{"formula": "2H-SiC", "sg": "P63mc", "measured": "band gap 3.33 eV (2H, indirect)", "xc": "GW (G0W0 from PBE)", "calculated electronic band gap [eV]": 3.13}
{"formula": "GaHf2NbO8", "sg": "I-4", "xc": "TPSS", "calculated electronic band gap [eV]": 3.14}
{"formula": "CdZnGeO4", "sg": "#74", "case": "with the lattice vectors of CdZnSnO4", "xc": "HSE06@PBE", "calculated electronic band gap [eV]": 1.89}
{"formula": "Ca2NF (calcium nitride fluoride)", "sg": "#164", "xc": "r²SCAN", "calculated electronic band gap [eV]": 1.94}
{"formula": "Ta2W3N5", "sg": "#187", "case": "(0001) plane strained biaxially by +1.6%", "xc": "TPSS", "calculated electronic band gap [eV]": 0.00}
{"formula": "Y2TaNbO8", "sg": "#5", "xc": "r²SCAN", "calculated electronic band gap [eV]": 4.12}
{"formula": "MoSSe", "case": "sheet, +2% biaxial strain in its plane", "xc": "GLLB-SC", "calculated electronic band gap [eV]": 1.86}
{"formula": "TiNbN2", "sg": "P4/mmm", "case": "+0.75% biaxial strain in the (001) plane", "xc": "GGA-PBEsol", "calculated electronic band gap [eV]": 0.00}
{"formula": "InGaSe2", "sg": "R3m", "xc": "DFT-LDA", "remark": "doubtful: the gap is so narrow that the bands may be crossed or inverted", "calculated electronic band gap [eV]": 0.12}
{"formula": "VWCN", "sg": "#25", "case": "with the lattice vectors of TaWCN", "xc": "GGA-PBE", "calculated electronic band gap [eV]": 0.00}
{"formula": "Li2TaNbO6", "sg": "#148", "case": "uniaxially strained by +3% along [11-20]", "xc": "mBJ", "calculated electronic band gap [eV]": 3.72}
{"formula": "InGaNAs", "sg": "#156", "case": "uniaxially strained by +2% along [0001]", "xc": "GGA-PBE", "calculated electronic band gap [eV]": 0.00}